Computed values

DFT-PBEsol run on GeSi₅N₈ (space group I4̄, #82), O at the N position (next to 1 Ge and 2 Si), on 1 of 16 sublattice sites finished: total spin moment ms of the cell = 0.999 μB, maximum local spin moment = 0.331 μB
TPSS run on GaS, As at the S position in a sheet, biaxial strain ε∥ = +1.2%, As doping level 25% (remark: doubtful: the moment doesn't fit the electron count, so bands are partly filled on this k-mesh) finished: total spin moment ms of the cell = 0.662 μB, maximum local spin moment = 0.122 μB